Simulation summary

When the gas-phase abstraction Al(C2H5)3 + NH2 → Al(CH3CH)(C2H5)2 + NH3 is calculated with transition-state theory with Eckart tunneling on ωB97M-V//ωB97X-D3(BJ) (remark: in ωB97M-V at 300 °C it's limited by collisions, so only an upper bound; overstated, as the saddle lies below the reactants), the log10 of the rate constant in cm³ molecule⁻¹ s⁻¹ (100 °C, high-pressure limit) is -9.2, the log10 of the rate constant in cm³ molecule⁻¹ s⁻¹ (200 °C, high-pressure limit) is -9.2, the log10 of the rate constant in cm³ molecule⁻¹ s⁻¹ (300 °C, high-pressure limit) is -9.2 and the log10 of the rate constant in cm³ molecule⁻¹ s⁻¹ (400 °C, high-pressure limit) is -9.3.

When the gas-phase addition Mo((CH3)3CN)2Cl2 + CH3OH → Mo((CH3)3CNH)((CH3)3CN)(CH3O)Cl2 is calculated with transition-state theory with Eckart tunneling on PW6B95-D3(BJ)//ωB97X-D3(BJ) (remark: not checked against measurements; may be far slower at low pressure), the log10 of the rate constant in cm³ molecule⁻¹ s⁻¹ (100 °C, high-pressure limit) is -20.9, the log10 of the rate constant in cm³ molecule⁻¹ s⁻¹ (200 °C, high-pressure limit) is -19.8, the log10 of the rate constant in cm³ molecule⁻¹ s⁻¹ (300 °C, high-pressure limit) is -19.0 and the log10 of the rate constant in cm³ molecule⁻¹ s⁻¹ (400 °C, high-pressure limit) is -18.4.

When the gas-phase ligand exchange TaF5 + In(CH3)3 → Ta(CH3)F4 + In(CH3)2F is calculated with transition-state theory with Eckart tunneling on PW6B95-D3(BJ)//ωB97X-D3(BJ) (remark: not checked against measurements; in ωB97M-V at 300 °C it's limited by the products' separation, so only an upper bound; overstated, as the saddle lies below the reactants), the log10 of the rate constant in cm³ molecule⁻¹ s⁻¹ (100 °C, high-pressure limit) is -15.0, the log10 of the rate constant in cm³ molecule⁻¹ s⁻¹ (200 °C, high-pressure limit) is -13.7, the log10 of the rate constant in cm³ molecule⁻¹ s⁻¹ (300 °C, high-pressure limit) is -12.9 and the log10 of the rate constant in cm³ molecule⁻¹ s⁻¹ (400 °C, high-pressure limit) is -12.3.

We ran transition-state theory with Eckart tunneling on ωB97M-V//ωB97X-D3(BJ) on the gas-phase ligand-exchange reaction MoO₂Br₂ + SiCl(CH₃)₃ → MoO₂BrCl + SiBr(CH₃)₃ (remark: not checked against measurements) and found that its log10 of the rate constant in cm³ molecule⁻¹ s⁻¹ (100 °C, high-pressure limit) is -30.1, its log10 of the rate constant in cm³ molecule⁻¹ s⁻¹ (200 °C, high-pressure limit) is -27.0, its log10 of the rate constant in cm³ molecule⁻¹ s⁻¹ (300 °C, high-pressure limit) is -25.0 and its log10 of the rate constant in cm³ molecule⁻¹ s⁻¹ (400 °C, high-pressure limit) is -23.5.

We ran transition-state theory with Eckart tunneling on ωB97M-V//ωB97X-D3(BJ) on the gas-phase formation of Ta(CH₃)₂(PH₂)Cl₂ and CH₄ from Ta(CH₃)₃Cl₂ and PH₃ by protonolysis (remark: this method missed its lab check on rates) and found that its log10 of the rate constant in cm³ molecule⁻¹ s⁻¹ (100 °C, high-pressure limit) is -28.9, its log10 of the rate constant in cm³ molecule⁻¹ s⁻¹ (200 °C, high-pressure limit) is -25.8, its log10 of the rate constant in cm³ molecule⁻¹ s⁻¹ (300 °C, high-pressure limit) is -23.7 and its log10 of the rate constant in cm³ molecule⁻¹ s⁻¹ (400 °C, high-pressure limit) is -22.1.

We ran transition-state theory with Eckart tunneling on ωB97M-V//ωB97X-D3(BJ) on the gas-phase formation of SnI₄ and CH₄ from Sn(CH₃)I₃ and HI by protonolysis (remark: this method missed its lab check on rates) and found that its log10 of the rate constant in cm³ molecule⁻¹ s⁻¹ (100 °C, high-pressure limit) is -34.6, its log10 of the rate constant in cm³ molecule⁻¹ s⁻¹ (200 °C, high-pressure limit) is -30.3, its log10 of the rate constant in cm³ molecule⁻¹ s⁻¹ (300 °C, high-pressure limit) is -27.5 and its log10 of the rate constant in cm³ molecule⁻¹ s⁻¹ (400 °C, high-pressure limit) is -25.4.

We ran transition-state theory with Eckart tunneling on r²SCAN-D4//ωB97X-D3(BJ) on AlF₃ + GeH₃ → AlF₂ + GeH₃F (abstraction, gas phase) (remark: in ωB97M-V at 300 °C it's limited by the products' separation, so only an upper bound) and found that its log10 of the rate constant in cm³ molecule⁻¹ s⁻¹ (100 °C, high-pressure limit) is -24.5, its log10 of the rate constant in cm³ molecule⁻¹ s⁻¹ (200 °C, high-pressure limit) is -21.2, its log10 of the rate constant in cm³ molecule⁻¹ s⁻¹ (300 °C, high-pressure limit) is -19.0 and its log10 of the rate constant in cm³ molecule⁻¹ s⁻¹ (400 °C, high-pressure limit) is -17.5.

When the gas-phase ligand exchange AlH(CH₃)₂ + HN(CH₃)₂ → AlH(N(CH₃)₂)(CH₃) + CH₄ is calculated with transition-state theory with Eckart tunneling on PBE0-D3(BJ)//ωB97X-D3(BJ) (remark: the same calculation in ωB97M-V missed its lab check on rates), the log10 of the rate constant in cm³ molecule⁻¹ s⁻¹ (100 °C, high-pressure limit) is -14.8, the log10 of the rate constant in cm³ molecule⁻¹ s⁻¹ (200 °C, high-pressure limit) is -14.7, the log10 of the rate constant in cm³ molecule⁻¹ s⁻¹ (300 °C, high-pressure limit) is -14.6 and the log10 of the rate constant in cm³ molecule⁻¹ s⁻¹ (400 °C, high-pressure limit) is -14.5.

When the gas-phase silylation W((CH3)3CN)2(N(CH3)2)2 + Si2H6 → W((CH3)3CN)2(N(CH3)2)(SiH3) + SiH3N(CH3)2 is calculated with transition-state theory with Eckart tunneling on r²SCAN-D4//ωB97X-D3(BJ) (remark: not checked against measurements), the log10 of the rate constant in cm³ molecule⁻¹ s⁻¹ (100 °C, high-pressure limit) is -28.4, the log10 of the rate constant in cm³ molecule⁻¹ s⁻¹ (200 °C, high-pressure limit) is -25.9, the log10 of the rate constant in cm³ molecule⁻¹ s⁻¹ (300 °C, high-pressure limit) is -24.3 and the log10 of the rate constant in cm³ molecule⁻¹ s⁻¹ (400 °C, high-pressure limit) is -23.1.

We ran transition-state theory with Eckart tunneling on PW6B95-D3(BJ)//ωB97X-D3(BJ) on the gas-phase protolysis SiH(CH3)2(OCH3) + CH3OH → SiH(CH3)(OCH3)2 + CH4 (remark: the same calculation in ωB97M-V missed its lab check on rates) and found that its log10 of the rate constant in cm³ molecule⁻¹ s⁻¹ (100 °C, high-pressure limit) is -36.7, its log10 of the rate constant in cm³ molecule⁻¹ s⁻¹ (200 °C, high-pressure limit) is -32.2, its log10 of the rate constant in cm³ molecule⁻¹ s⁻¹ (300 °C, high-pressure limit) is -29.1 and its log10 of the rate constant in cm³ molecule⁻¹ s⁻¹ (400 °C, high-pressure limit) is -27.0.

We ran transition-state theory with Eckart tunneling on PBE0-D3(BJ)//ωB97X-D3(BJ) on the gas-phase formation of BH₃ and CH₄ from BH₂CH₃ and H₂ by protonolysis (remark: the same calculation in ωB97M-V missed its lab check on rates) and found that its log10 of the rate constant in cm³ molecule⁻¹ s⁻¹ (100 °C, high-pressure limit) is -19.9, its log10 of the rate constant in cm³ molecule⁻¹ s⁻¹ (200 °C, high-pressure limit) is -18.4, its log10 of the rate constant in cm³ molecule⁻¹ s⁻¹ (300 °C, high-pressure limit) is -17.4 and its log10 of the rate constant in cm³ molecule⁻¹ s⁻¹ (400 °C, high-pressure limit) is -16.7.

When the gas-phase reaction Al(CH3CH(CH3)O)(CH3)2 + SiCl(OSiH3)3 → Al(CH3CH(CH3)O)(CH3)Cl + Si(CH3)(OSiH3)3 (second reactant: a molecular model of a chloride; surface modeled: silica) is calculated with transition-state theory with Eckart tunneling on ωB97M-V//ωB97X-D3(BJ) (remark: not checked against measurements; the pair has a much lower bound form, so the molecule may stay on the site instead; another of the model's groups binds in the highest saddle, which may lie too low), the log10 of the rate constant in cm³ molecule⁻¹ s⁻¹ (100 °C, high-pressure limit) is -25.6, the log10 of the rate constant in cm³ molecule⁻¹ s⁻¹ (200 °C, high-pressure limit) is -24.1, the log10 of the rate constant in cm³ molecule⁻¹ s⁻¹ (300 °C, high-pressure limit) is -23.0 and the log10 of the rate constant in cm³ molecule⁻¹ s⁻¹ (400 °C, high-pressure limit) is -22.2.

When the gas-phase protolysis AlH(CH3)2 + CH3CH(CH3)OH → AlH(CH3CH(CH3)O)(CH3) + CH4 is calculated with transition-state theory with Eckart tunneling on r²SCAN-D4//ωB97X-D3(BJ) (remark: the same calculation in ωB97M-V missed its lab check on rates; overstated, as the saddle lies below the reactants), the log10 of the rate constant in cm³ molecule⁻¹ s⁻¹ (100 °C, high-pressure limit) is -10.1, the log10 of the rate constant in cm³ molecule⁻¹ s⁻¹ (200 °C, high-pressure limit) is -11.1, the log10 of the rate constant in cm³ molecule⁻¹ s⁻¹ (300 °C, high-pressure limit) is -11.8 and the log10 of the rate constant in cm³ molecule⁻¹ s⁻¹ (400 °C, high-pressure limit) is -12.3.

We ran transition-state theory with Eckart tunneling on PBE0-D3(BJ)//ωB97X-D3(BJ) on the gas-phase ligand exchange Nb(CH3)3Cl2 + Zn(C2H5)2 → Nb(C2H5)(CH3)2Cl2 + Zn(C2H5)(CH3) (remark: not checked against measurements; a lower saddle may exist) and found that its log10 of the rate constant in cm³ molecule⁻¹ s⁻¹ (100 °C, high-pressure limit) is -20.2, its log10 of the rate constant in cm³ molecule⁻¹ s⁻¹ (200 °C, high-pressure limit) is -19.4, its log10 of the rate constant in cm³ molecule⁻¹ s⁻¹ (300 °C, high-pressure limit) is -18.8 and its log10 of the rate constant in cm³ molecule⁻¹ s⁻¹ (400 °C, high-pressure limit) is -18.4.

When the gas-phase protolysis TaH3Cp2 + HCl → TaH3CpCl + CpH is calculated with transition-state theory with Eckart tunneling on PW6B95-D3(BJ)//ωB97X-D3(BJ) (remark: the same calculation in ωB97M-V missed its lab check on rates), the log10 of the rate constant in cm³ molecule⁻¹ s⁻¹ (100 °C, high-pressure limit) is -34.9, the log10 of the rate constant in cm³ molecule⁻¹ s⁻¹ (200 °C, high-pressure limit) is -30.2, the log10 of the rate constant in cm³ molecule⁻¹ s⁻¹ (300 °C, high-pressure limit) is -27.1 and the log10 of the rate constant in cm³ molecule⁻¹ s⁻¹ (400 °C, high-pressure limit) is -25.0.

We ran transition-state theory with Eckart tunneling on r²SCAN-D4//ωB97X-D3(BJ) on the gas-phase abstraction Cu(dmap)2 + OH → Cu(CH₃N(CH₂)CH₂CH(CH₃)O)(dmap) + H₂O (dmap: 1-dimethylamino-2-propoxide) (remark: not checked against measurements; spin-contaminated; overstated, as the saddle lies below the reactants) and found that its log10 of the rate constant in cm³ molecule⁻¹ s⁻¹ (100 °C, high-pressure limit) is -9.3, its log10 of the rate constant in cm³ molecule⁻¹ s⁻¹ (200 °C, high-pressure limit) is -9.3, its log10 of the rate constant in cm³ molecule⁻¹ s⁻¹ (300 °C, high-pressure limit) is -9.7 and its log10 of the rate constant in cm³ molecule⁻¹ s⁻¹ (400 °C, high-pressure limit) is -10.2.

When the gas-phase formation of SiCl(CH₃)(OH)₂ and CH₄ from SiCl(CH₃)₂(OH) and H₂O by protonolysis is calculated with transition-state theory with Eckart tunneling on CCSD(T)//ωB97X-D3(BJ) (remark: the same calculation in ωB97M-V missed its lab check on rates), the log10 of the rate constant in cm³ molecule⁻¹ s⁻¹ (100 °C, high-pressure limit) is -38.7, the log10 of the rate constant in cm³ molecule⁻¹ s⁻¹ (200 °C, high-pressure limit) is -33.7, the log10 of the rate constant in cm³ molecule⁻¹ s⁻¹ (300 °C, high-pressure limit) is -30.4 and the log10 of the rate constant in cm³ molecule⁻¹ s⁻¹ (400 °C, high-pressure limit) is -28.0.

When the gas-phase protolysis NbF5 + CH3CH2OH → Nb(CH3CH2O)F4 + HF is calculated with transition-state theory with Eckart tunneling on ωB97M-V//ωB97X-D3(BJ) (remark: this method missed its lab check on rates; overstated, as the saddle lies below the reactants), the log10 of the rate constant in cm³ molecule⁻¹ s⁻¹ (100 °C, high-pressure limit) is -14.0, the log10 of the rate constant in cm³ molecule⁻¹ s⁻¹ (200 °C, high-pressure limit) is -14.1, the log10 of the rate constant in cm³ molecule⁻¹ s⁻¹ (300 °C, high-pressure limit) is -14.2 and the log10 of the rate constant in cm³ molecule⁻¹ s⁻¹ (400 °C, high-pressure limit) is -14.2.

When the formation of RuH(PF₃)₄ and H₂ from RuH₂(PF₃)₄ and a free H atom via gas-phase abstraction is calculated with transition-state theory with Eckart tunneling on PW6B95-D3(BJ)//ωB97X-D3(BJ) (remark: not checked against measurements), the log10 of the rate constant in cm³ molecule⁻¹ s⁻¹ (100 °C, high-pressure limit) is -10.6, the log10 of the rate constant in cm³ molecule⁻¹ s⁻¹ (200 °C, high-pressure limit) is -10.5, the log10 of the rate constant in cm³ molecule⁻¹ s⁻¹ (300 °C, high-pressure limit) is -10.4 and the log10 of the rate constant in cm³ molecule⁻¹ s⁻¹ (400 °C, high-pressure limit) is -10.3.

We ran transition-state theory with Eckart tunneling on PBE0-D3(BJ)//ωB97X-D3(BJ) on the gas-phase formation of Nb(CH₃O)(CH₃)₃Cl and HCl from Nb(CH₃)₃Cl₂ and CH₃OH by protonolysis (remark: the same calculation in ωB97M-V missed its lab check on rates) and found that its log10 of the rate constant in cm³ molecule⁻¹ s⁻¹ (100 °C, high-pressure limit) is -17.0, its log10 of the rate constant in cm³ molecule⁻¹ s⁻¹ (200 °C, high-pressure limit) is -16.4, its log10 of the rate constant in cm³ molecule⁻¹ s⁻¹ (300 °C, high-pressure limit) is -15.9 and its log10 of the rate constant in cm³ molecule⁻¹ s⁻¹ (400 °C, high-pressure limit) is -15.6.

We ran transition-state theory with Eckart tunneling on PBE0-D3(BJ)//ωB97X-D3(BJ) on the gas-phase protolysis Ir(EtCp)(CO)2 + HI → IrI(CO)2 + EtCpH (EtCpH: 1-ethylcyclopentadiene) (remark: the same calculation in ωB97M-V missed its lab check on rates) and found that its log10 of the rate constant in cm³ molecule⁻¹ s⁻¹ (100 °C, high-pressure limit) is -25.1, its log10 of the rate constant in cm³ molecule⁻¹ s⁻¹ (200 °C, high-pressure limit) is -22.8, its log10 of the rate constant in cm³ molecule⁻¹ s⁻¹ (300 °C, high-pressure limit) is -21.2 and its log10 of the rate constant in cm³ molecule⁻¹ s⁻¹ (400 °C, high-pressure limit) is -20.1.

We ran transition-state theory with Eckart tunneling on PW6B95-D3(BJ)//ωB97X-D3(BJ) on the gas-phase formation of In(CH₃)I₂ and CH₄ from In(CH₃)₂I and HI by protonolysis (remark: the same calculation in ωB97M-V missed its lab check on rates) and found that its log10 of the rate constant in cm³ molecule⁻¹ s⁻¹ (100 °C, high-pressure limit) is -17.7, its log10 of the rate constant in cm³ molecule⁻¹ s⁻¹ (200 °C, high-pressure limit) is -16.8, its log10 of the rate constant in cm³ molecule⁻¹ s⁻¹ (300 °C, high-pressure limit) is -16.2 and its log10 of the rate constant in cm³ molecule⁻¹ s⁻¹ (400 °C, high-pressure limit) is -15.7.

We ran transition-state theory with Eckart tunneling on PW6B95-D3(BJ)//ωB97X-D3(BJ) on the bimolecular oxidative-addition reaction between RuCl₂(CO)₂(g) and H₂O(g) producing RuH(OH)Cl₂(CO)₂(g) (remark: the same calculation in ωB97M-V missed its lab check on rates; may be far slower at low pressure; the pair may be trapped as a complex) and found that its log10 of the rate constant in cm³ molecule⁻¹ s⁻¹ (100 °C, high-pressure limit) is -32.4, its log10 of the rate constant in cm³ molecule⁻¹ s⁻¹ (200 °C, high-pressure limit) is -28.4, its log10 of the rate constant in cm³ molecule⁻¹ s⁻¹ (300 °C, high-pressure limit) is -25.7 and its log10 of the rate constant in cm³ molecule⁻¹ s⁻¹ (400 °C, high-pressure limit) is -23.8.

When the gas-phase ligand-exchange reaction BCl₂CH₂CH₃ + Zn(C₂H₅)₂ → BCl(CH₂CH₃)₂ + Zn(C₂H₅)Cl is calculated with transition-state theory with Eckart tunneling on ωB97M-V//ωB97X-D3(BJ) (remark: not checked against measurements), the log10 of the rate constant in cm³ molecule⁻¹ s⁻¹ (100 °C, high-pressure limit) is -17.5, the log10 of the rate constant in cm³ molecule⁻¹ s⁻¹ (200 °C, high-pressure limit) is -17.2, the log10 of the rate constant in cm³ molecule⁻¹ s⁻¹ (300 °C, high-pressure limit) is -16.9 and the log10 of the rate constant in cm³ molecule⁻¹ s⁻¹ (400 °C, high-pressure limit) is -16.7.